(La,Gd):Hf₀.₅Zr₀.₅O₂, tetragonal P42/nmc, 6.25% La plus 6.25% Gd cation-site substitution with compensating vacancies on 3.12% of O sites (fully relaxed Hf₁₄Zr₁₄La₂Gd₂O₆₂ supercell, one special quasi-random structure) was studied in DFT-PBEsol (remark: the same calculation in r2SCAN+rVV10 missed its lab check; the tetragonal cell is distorted, and is tetragonal only on average), where its mean static dielectric constant at fixed strain equals 39.2, its lowest principal static dielectric constant at constant strain equals 26.1, its middle eigenvalue of the static dielectric tensor at fixed strain equals 37.7 and its highest principal static relative permittivity at constant strain equals 53.7.
(Y, V)-codoped t-ZrO₂ (P42/nmc) with dopants on 6.25% and 6.25% of cation sites, respectively (fully relaxed Zr₂₈Y₂V₂O₆₄ supercell, one special quasi-random structure) was studied in r²SCAN+rVV10 (remark: this method missed its lab check), where its mean static dielectric constant at fixed strain equals 36.7, its lowest principal static dielectric constant at constant strain equals 22.9, its middle eigenvalue of the static dielectric tensor at fixed strain equals 42.0 and its highest principal static relative permittivity at constant strain equals 45.4.